Simulation summary

| Formula | Space group | Case | Functional | Remark | Result |
|---|---|---|---|---|---|
| single gas-phase pair of neutral P and Cd atoms | - | for the lowest-energy unrestricted determinant found | scalar-relativistic r2SCAN | - | ⟨S²⟩ at 0.25 Å 0.75; ⟨S²⟩ at 0.3 Å 3.77; ⟨S²⟩ at 0.35 Å 0.75; ⟨S²⟩ at 0.4 Å 0.76; ⟨S²⟩ at 0.45 Å 0.75; ⟨S²⟩ at 0.5 Å 0.75 |
| reaction Mo(cyclo[CCHCHCHCH])(Cp)* → Mo(Cp)* + cyclo[CCHCHCHCH]* on Si-terminated tetragonal MoSi2(112) | - | - | rev-vdW-DF2 | this method missed its lab check | activation energy (E_a) relative to the adsorbed reactant state 0.54 eV |
| amorphous SiO2 with 4.1 OH per nm² | - | MoCl5 adsorbed on a full inhibitor layer of methanesulfonic acid (bound by MeSO3H + OH* → CH3SO3* + H2O; 3.4 per nm²), 1.45 nm² cell | optB88-vdW//r2SCAN+rVV10 | not checked against measurements; one patch of a glass that a learned potential made; the slab has a lower form | adsorption energy for molecular (undissociated) adsorption, negative if favorable -0.82 eV |
| hafnium oxide | Pca2₁ | substitutional Ta impurity at the Hf site, total spin moment of 1 μB in the -4 charge state and 0 μB in the -5 charge state | HISS | an unsure charge correction; such values missed their lab check | vertical defect-to-conduction-band transition energy, initial charge -5 1.27 eV; vertical emission energy for radiative capture of a hole by the defect in charge state -5 5.69 eV |
| single Ti atom on freestanding 1T-TiS₂ monolayer with two S vacancies at nearest sites on opposite faces | - | at the top of the penetration barrier | r2SCAN+rVV10 | - | normal distance to the central plane of the 2D layer 1.30 Å; net atomic charge of Ti from Bader analysis 1.44 e; Ti magnetic moment (Hirshfeld) 0.81 μB; total magnetization 4 μB; shortest Ti-S distance 2.33 Å; minimum Ti-Ti distance 2.62 Å |
| a-In-Ga-Zn-O (In:Ga:Zn = 1:4:1) containing an O_i defect | - | site hosting a peroxo group at defect charge 0, one O having Ga and In neighbors at 1.96 and 2.28 Å respectively, its partner two Ga at 1.97 and 2.11 Å | r²SCAN | a learned potential made the glass; not checked against measurements, and a related check on crystals missed; a single hole may be bound too weakly; one site in one model | defect correlation energy U_eff -0.95 eV |
| gas-phase dissociation NsBu2⁺ (rearranged) → CH3CH2CH(CH3)NC(CH3)CH2CH3⁺ + H | - | parent molecule: di-sec-butylaminyl radical | ωB97M-V//ωB97X-D3(BJ) | not checked against measurements | dissociation energy (T = 0 K) 4.69 eV |
| gas-phase dissociative electron attachment e⁻ + ZnMe(CH2Ph) → ZnMe⁻ + CH2Ph | - | - | PBE0-D3(BJ)//ωB97X-D3(BJ) | not checked against measurements | reaction threshold energy from thermochemistry at 0 K 1.74 eV |
| amorphous multicomponent oxide with In, Ga and Zn cations in a mole ratio of 3:1:1 | - | O atom (bonded to 2 In and 1 Ga; to 3 In and 1 Ga without the defect; 2.03 Å from the defect) at an O vacancy (charge +2; the missing O was bonded to 2 In and 1 Ga; nearest metals Ga at 1.9 Å, In at 2.2 Å, In at 2.2 Å, In at 3.4 Å and In at 3.8 Å) | HSE06 on r2SCAN geometries | such values missed their lab check; a learned potential made the glass; includes a lasting rearrangement of the glass | C_Q(¹⁷O) 4.72 MHz |
| solid Ga(C8H14NO)Cl2 (C8H14NO has SMILES CC([O-])=CC(C)=NC(C)C) | - | molecular solid crystallizing in P21/c, primitive cell containing 4 formula units | r2SCAN+rVV10//rev-vdW-DF2 | the same calculation in rev-vdW-DF2 missed its lab check on differences between like compounds | electronic sublimation energy (no vibrational corrections) 120.8 kJ mol⁻¹; enthalpy of sublimation at 298 K, estimated as the static sublimation energy minus 2RT 115.9 kJ mol⁻¹ |
| zinc-blende SiGe | - | substitutional Pd impurity at the Si site, ordered compound, not a random alloy, M_tot(q = +1) = 1 μB, M_tot(q = 0) = 0 μB | r²SCAN | the same atoms are lower as another defect; the spin is unsure; such values missed their lab check | Franck–Condon energy E_FC in final charge state +1, from the ground-state geometry of initial charge state 0 0.10 eV; Huang-Rhys parameter for charge state +1, from the relaxed geometry of charge state 0 12; effective phonon energy ħΩ in charge state +1, along the +1/0 configuration coordinate 8 meV; Franck–Condon energy E_FC in final charge state 0, from the ground-state geometry of initial charge state +1 0.10 eV; Huang-Rhys parameter for charge state 0, from the relaxed geometry of charge state +1 8.7; effective phonon energy ħΩ in charge state 0, along the +1/0 configuration coordinate 12 meV |
| Langmuir–Hinshelwood reaction of TaNBr₃* with H* yielding TaNBr₂* and HBr* on N-terminated epsilon-TaN(101̄1) | - | - | RPBE//rev-vdW-DF2 | this method puts whole depositions too far uphill | surface reaction energy ΔE, each adsorbate in its own cell 2.02 eV |
| CH₂* dissociation to CH* + H* at the (111) surface of nickel | - | - | RPBE//rev-vdW-DF2 | - | activation energy (E_a) relative to the adsorbed reactant state 0.32 eV |
| single gas-phase pair of neutral Sc and Ba atoms | - | head-on impact, CM-frame energies, lowest electronic state obtained | scalar-relativistic PBE0 | not checked against measurements | r_min(E = 1 eV) 2.297 Å; r_min(E = 3 eV) 2.068 Å; r_min(E = 10 eV) 1.772 Å; r_min(E = 30 eV) 1.481 Å; r_min(E = 100 eV) 1.152 Å; r_min(E = 300 eV) 0.874 Å |
| amorphous TiO2 with 4.1 OH per nm², carrying the product of O-H* + Ru(tmm)(CO)3 → O-Ru(CO)3(tmm·H)* | - | reaction Ru(CO)3(tmm·H)* + H2 → Ru(CO)2(tmm·H)(H2)* + CO, 1.46 nm² cell, gas at 10 Pa | transition-state theory on ωB97M-V//r2SCAN+rVV10 | not checked against measurements; a lower path may exist; one patch of a glass that a learned potential made; with estimated vibrations | lg(r_net / s⁻¹) per site, competing pathways excluded, T = 150 °C -14.3; lg(r_net / s⁻¹) per site, competing pathways excluded, T = 250 °C -10.9; lg(r_net / s⁻¹) per site, competing pathways excluded, T = 350 °C -8.6; lg(r_net / s⁻¹) per site, competing pathways excluded, T = 450 °C -7.0 |
| organosilicate glass (SiCOH) with two methyl groups to three Si (modelled as Si27C18O45H54) | - | reaction Si-CH3 + HF → Si-F + CH4 of one molecule with one Si-CH3 bond, at one 1.83 Å bond picked as typical, with the attacked Si bonded to 3 O and 1 C, and the leaving C to 3 H and 1 Si at angles of 110°, 110° and 113° to the bond | r2SCAN+rVV10 | this method missed its lab check on reaction energies; the glass is a bond-switching model | free energy change of the reaction at 25 °C with the by-product evolved as gas and every gaseous species at 1 bar -1.52 eV; free energy change of the reaction at 400 °C with the by-product evolved as gas and every gaseous species at 1 bar -1.50 eV; free energy change of the reaction at 900 °C with the by-product evolved as gas and every gaseous species at 1 bar -1.43 eV |
| zinc blende GaN with Zn on 4.17% of the cation sites and Si on 4.17% of the cation sites | - | stress-free, one quasi-random Ga44Zn2Si2N48 cell | LDA | not checked against measurements | a lattice parameter 4.446 Å |
| reaction RuH₂(PF₃)₂* → RuH(PF₃)₂* + H* on Ru/Si-terminated CsCl-type RuSi(110) | - | - | RPBE//rev-vdW-DF2 | this method puts whole depositions too far uphill | surface reaction energy ΔE, each adsorbate in its own cell 0.17 eV |
| interstitial C at the Σ3 (112)[1-10] symmetric tilt grain boundary in fluorite CoSi2 | - | solute coverage of 0.96 nm⁻² | LAK + Landauer transport | the same calculation in r2SCAN missed its lab check on pure metals' clean boundaries; may not be converged | solute contribution to the specific grain boundary resistance 0.040 fΩ m²; Sharvin-corrected specific resistance 1.84 fΩ m²; mean electron reflection probability 59.8 %; Landauer–Büttiker conductance per unit area 0.3244 ×10¹⁵ S/m² |
| isolated slab of 2 cation layers cleaved from bulk rutile GeO₂ (P42/mnm) along the (100) plane | - | uncovered surfaces | r2SCAN+rVV10 | not checked against measurements; the film left that phase as it relaxed, and what it became depends on the search | avg. bond length (cation layer no. 1 from the surface, top/bottom avg.) 1.758 Å |
| α-AlF3(01-12) with one added AlF3 unit | - | ligand transfer F* + BCl3 → Cl* + BFCl2, which hands Cl to the added Al atom (originally bonded to 5 F), 1.92 nm² cell | RPBE//r2SCAN+rVV10 | not checked against measurements | reactant adsorption energy before reaction (negative means binding) 0.17 eV; reaction energy at infinite separation of both reactants and products -0.24 eV; E(adsorbed products) − E(separated reactants) -0.08 eV; product desorption energy -0.15 eV |
| NH2NH adsorbed on Mo(110) precovered with 2.3 (Cp) per nm² | - | 1.75 nm² cell | rev-vdW-DF2 | - | d(N_ads–Mo_surf), shortest 2.15 Å; intra-adsorbate N–H bond length 1.03 Å; N–N bond length in the adsorbate 1.46 Å |
| Fe substituting for W adjacent to V_S in free-standing monolayer 2H-WS₂ | - | - | rev-vdW-DF2 | its spin or shape changed in this method; such values missed their lab check | (0/1+) defect level above the top of the valence band 0.02 eV; (0/1+) defect level below the bottom of the conduction band 1.84 eV; defect level ε(+1/0) with respect to the vacuum level -5.91 eV |
| amorphous InGaZnO₄ with a low mass density of 5.24 g cm⁻³ | - | O atom (bonded to 1 Ga and 2 Zn at 1.84 to 1.92 Å), defect-free, melt-quenched sample 4 | HSE06 on r2SCAN geometries | such values missed their lab check; a learned potential made the glass | C_Q(¹⁷O) 5.51 MHz |
| Cu(100) with one Cu atom 5.4 Å below the surface replaced by Ti | - | - | BEEF-vdW on rescaled rev-vdW-DF2 geometries | the same calculation in rev-vdW-DF2 missed its lab check on pure metals | substitution energy of Ti for Cu relative to bulk Ti and bulk Cu 0.16 eV |
| step in which adsorbed TiCl₄ and adsorbed SiI₃ react to give adsorbed TiCl₃ and adsorbed SiClI₃ on Si-terminated C54-TiSi₂(111) | - | - | r2SCAN+rVV10//rev-vdW-DF2 | this method puts whole depositions too far uphill | surface reaction energy ΔE, each adsorbate in its own cell 0.82 eV |
| cadmium sulfide | P6₃mc | IDB*-type inversion domain boundary on the (101̄0) plane, ε_∥ = +2% (biaxial, in-plane, tension positive), repeat distance 28 Å | r²SCAN | not checked against measurements; a shift away from the gap comes only from the repetition | theoretical bandgap narrowing -0.023 eV; ΔE_v relative to the perfect crystal -0.001 eV; E_CBM − E_CBM(perfect crystal) 0.022 eV |
| structural model 3 of the Si(001)/SiO₂ interface | - | Si dangling bond (backed by three Si, a model of the Pb1 centre) near the interface, 1.0 Å into the Si from interface 1, total charge +1, reaction: Si-H → bare Si + H in a nearby bond | HISS | one path at one site in one model; the same calculation in HSE06 missed its lab check | energy of the transition state relative to the neutral passivated site alone and a hole at the valence edge of Si 2.20 eV; energy of the final state relative to the neutral passivated site alone and a hole at the valence edge of Si 1.57 eV |
| gaseous AlF3(CO) | - | name: carbonyltrifluoroaluminium | B2GP-PLYP-D3(BJ)//ωB97X-D3(BJ) | not checked against measurements; DFT may falsely share the charge between the ion's pieces | first adiabatic ionization energy (cation fragmented but still loosely held together) 12.85 eV |
| non-crystalline In₂O₃ | - | In atom (bonded to 4 O; to 5 O without the defect; 3.70 Å from the defect) at an O vacancy (charge 0; the missing O was bonded to 4 In; nearest metals In at 1.8 Å, In at 2.0 Å, In at 2.6 Å, In at 3.0 Å and In at 3.7 Å) | HSE06 on r2SCAN geometries | such values missed their lab check, which had only other elements; a learned potential made the glass; it may ionize in a larger cell | nuclear quadrupole interaction constant C_Q(¹¹⁵In) 218 MHz |
| O_i in a-In-Zn-O (In:Zn = 1:3) | - | at a site where it rests at charge 0 as a peroxide ion, with O bonded to Zn at 1.94 Å, Zn at 2.09 Å, In at 2.42 Å, and O bonded to Zn at 2.01 Å, In at 2.16 Å, Zn at 2.50 Å, Fermi level at the conduction band minimum, against ½O2 | DD-PBE0 | a learned potential made the glass; not checked against measurements, and a related check on crystals missed; one site in one model | energy of formation for charge state 0 0.89 eV; energy of formation for charge state -2 -0.45 eV |
| hydroxylated w-ZnO(0001) with a bridging OH coverage of 5.6 nm⁻² | - | N atom (in C6H18HfN3; bonded to 2 C and Hf, and to Zn of the surface; one of 2 alike) of the adsorbed product of the step O-H* + Hf(NMe2)4 → O-Hf(NMe2)3* + HNMe2, surface coverage 0.92 nm⁻² | r2SCAN ΔSCF on r2SCAN+rVV10 geometries | not checked against measurements; the slab has an unscreened polarization field; the product may have lower forms | shift of the nitrogen 1s binding energy from that of nitrogen bonded to 2 C and one Hf in tetrakis(dimethylamino)hafnium vapour -2.05 eV; ΔBE_initial(N 1s) relative to N bound to 2 C and Hf in gas-phase TDMAHf -0.90 eV; electronic relaxation contribution to the nitrogen 1s core-electron binding energy shift relative to N bound to 2 C and Hf in gas-phase Hf[N(CH3)2]4 -1.15 eV |